According to r2SCAN, HfSc₅Ru₈In₂ (space group P2/m, #10) has a density of electronic states g(E) within roughly 0.4 eV on either side of the Fermi level of 0.754 states/eV per atom and an enthalpy of mixing ΔH_mix from the R-3m end members Hf₃Ru₄In and Sc₃Ru₄In of -12.47 meV atom⁻¹.
According to r2SCAN+rVV10, S substituting for O (next to 2 Ir and 1 Ni) in IrNiO4 (space group I41md) (1 in 16) has a density of electronic states g(E) within roughly 0.4 eV on either side of the Fermi level of 0.435 states/eV per atom, a spin polarization near E_F of 15.48 %, a net spin magnetic moment per cell of 4.57 μB and a max. atomic spin moment m_s of 1.334 μB.
According to r2SCAN+SOC, Ca_{Ba} in Ba₂Nb₅O₉ (space group P4/mmm, #123) (1 out of 4) has a density of electronic states g(E) within roughly 0.4 eV on either side of the Fermi level of 0.168 states/eV per atom.
According to HSE12s, Si2GeSn (space group Pmm2) has a density of electronic states g(E) within roughly 0.4 eV on either side of the Fermi level of 0.063 states/eV per atom.
At the HSE06 level, Pb substituting for Ta (site 2 of 2) in Ta5Nb3C8 (space group P4/mmm) (1 in 10) shows a density of electronic states g(E) within roughly 0.4 eV on either side of the Fermi level of 0.276 states/eV per atom.
At the PBEsol level, V_{Sc}⁰ in MgScNb₂N₄ (space group P2/m, #10) (cell size N_atoms = 32) shows a density of electronic states g(E) within roughly 0.4 eV on either side of the Fermi level of 0.318 states/eV per atom.
At the HISS level, Pt substituting for Ir in MoIrO6 (space group P4/mnc) (1 in 4) (remark: doubtful: the cell isn't fully relaxed) shows a density of electronic states g(E) within roughly 0.4 eV on either side of the Fermi level of 0.106 states/eV per atom.
According to HISS, Ta₄Nb₅ (space group P-3m1, #164) has a density of electronic states g(E) within roughly 0.4 eV on either side of the Fermi level of 1.135 states/eV per atom.
At the r2SCAN level, As_{Au} in TiAu₂ (space group I4/mmm, #139) (1 out of 18) shows a density of electronic states g(E) within roughly 0.4 eV on either side of the Fermi level of 0.553 states/eV per atom, a spin polarization near E_F of 17.89 %, a net spin magnetic moment per cell of 4.379 μB and a max. atomic spin moment m_s of 0.827 μB.
At the GAM level, W substituting for Ti (site 2 of 2) in Ti3SnC (space group C2/m) (1 in 18) shows a density of electronic states g(E) within roughly 0.4 eV on either side of the Fermi level of 0.903 states/eV per atom.
According to v2-sregTM, a neutral Mo vacancy (site 1 of 5) in WMo8Pt3 (space group P2/m) (24-atom cell) has a density of electronic states g(E) within roughly 0.4 eV on either side of the Fermi level of 0.899 states/eV per atom.
At the PBEsol level, Al_{Ru}⁰ in RuCoCu₂Al₆ (space group P3m1, #156) (cell size N_atoms = 40) shows a density of electronic states g(E) within roughly 0.4 eV on either side of the Fermi level of 0.291 states/eV per atom.
At the r2SCAN level, Hf_{Ta} (next to 8 Ta) in Ta₇Mo (space group Cmmm, #65) (with 7.14% hafnium) shows a density of electronic states g(E) within roughly 0.4 eV on either side of the Fermi level of 1.167 states/eV per atom.
At the PBEsol level, Pt₂Au₁₉Cu₁₄ (space group P1, #1) (two solute atoms near each other) shows a density of electronic states g(E) within roughly 0.4 eV on either side of the Fermi level of 0.316 states/eV per atom and a pair interaction energy (negative = attractive) of -0.003 eV.
At the HSE06+D3(BJ) level, V_{S}⁰ (site 5 of 5) in TiSn₃S₅Se₃ (space group P1, #1) (cell size N_atoms = 24) shows a density of electronic states g(E) within roughly 0.4 eV on either side of the Fermi level of 0.099 states/eV per atom.
At the HSE06 level, F substituting for O (next to 1 Ir and 5 Li) in Li4IrO5 (space group I4/m) (20% F) shows a density of electronic states g(E) within roughly 0.4 eV on either side of the Fermi level of 0.211 states/eV per atom.
According to r2SCAN, Ag_{La}⁰ (14-fold site) in La₅Ag₂In (space group I4/mcm, #140) (cell size N_atoms = 32) has a density of electronic states g(E) within roughly 0.4 eV on either side of the Fermi level of 1.157 states/eV per atom.
According to HSE06, As substituting for Al (next to 6 Al and 8 Ru) in Ru2Al3 (space group I4/mmm) (3.7% As) has a density of electronic states g(E) within roughly 0.4 eV on either side of the Fermi level of 0.186 states/eV per atom.
As measured, Mn3B4 (orthorhombic, Immm) has an ordered moment of 0.44 μB (for Mn, 4.2 K, Mn II site). At the r2SCAN level, Mn₃B₄ (space group C2/m, #12) shows a density of electronic states g(E) within roughly 0.4 eV on either side of the Fermi level of 0.303 states/eV per atom, a spin polarization near E_F of 3.43 % and a max. atomic spin moment m_s of 2.526 μB.
At the LDA level, Te_{Se} (site 1 of 2) in 4Hb-TaSe₂ (1 out of 24) shows a density of electronic states g(E) within roughly 0.4 eV on either side of the Fermi level of 0.563 states/eV per atom.
At the LDA level, Ge_{Al} in gamma-TiAl (space group P4/mmm, #123) (1 out of 16) shows a density of electronic states g(E) within roughly 0.4 eV on either side of the Fermi level of 0.865 states/eV per atom.
At the PBEsol level, ordered Zr₀.₅Ti₀.₅IrCoZn (space group P-4m2, #115) shows a density of electronic states g(E) within roughly 0.4 eV on either side of the Fermi level of 0.381 states/eV per atom.
At the r2SCAN level, La₂Sc (space group R32, #155) shows a density of electronic states g(E) within roughly 0.4 eV on either side of the Fermi level of 1.502 states/eV per atom.
At the MGGAC level, Ge_{Si} (6-fold site) in ZrNi₆Si₄ (space group P-6m2, #187) (with 25% germanium) (remark: doubtful: the average over energy may be far from the value at the Fermi level itself, and can even change the other way) shows a density of electronic states g(E) within roughly 0.4 eV on either side of the Fermi level of 0.488 states/eV per atom.
According to HSE06, V_{Pd}⁰ (site 4 of 5) in NbPd₁₄Al (space group P4/mmm, #123) (cell size N_atoms = 32) has a density of electronic states g(E) within roughly 0.4 eV on either side of the Fermi level of 0.551 states/eV per atom.
According to vdW-DF-cx, V_{C}⁰ (site 2 of 2) in Ge₂Si₃C₃ (space group Amm2, #38) (cell size N_atoms = 32) has a density of electronic states g(E) within roughly 0.4 eV on either side of the Fermi level of 0.147 states/eV per atom.
According to r2SCAN, Ba₄BiSe₂ (space group I4₁/amd, #141) has a density of electronic states g(E) within roughly 0.4 eV on either side of the Fermi level of 0.649 states/eV per atom.
At the PBEsol level, V_{Ca}⁰ (14-fold site) in Ca₃Pt₃Cu (space group Cmcm, #63) (cell size N_atoms = 42) shows a density of electronic states g(E) within roughly 0.4 eV on either side of the Fermi level of 0.434 states/eV per atom.
At the r2SCAN level, V_{Au}⁰ (site 1 of 5) in Au₁₂Ag₃Zn (space group P4/mmm, #123) (cell size N_atoms = 32) shows a density of electronic states g(E) within roughly 0.4 eV on either side of the Fermi level of 0.280 states/eV per atom.
At the PBEsol level, Cuᵢ⁰ in Ti₄CuGaN₂ (space group P-6m2, #187) (cell size N_atoms = 32) shows a density of electronic states g(E) within roughly 0.4 eV on either side of the Fermi level of 0.573 states/eV per atom.
According to rMS-RPBEl, L12 TiPt3 (space group Pm-3m) has a density of electronic states g(E) within roughly 0.4 eV on either side of the Fermi level of 0.640 states/eV per atom.
According to r2SCAN+rVV10, Ni_{Pd} in Y₂RhPd (space group P4/mmm, #123) (1 out of 8) has a density of electronic states g(E) within roughly 0.4 eV on either side of the Fermi level of 0.532 states/eV per atom.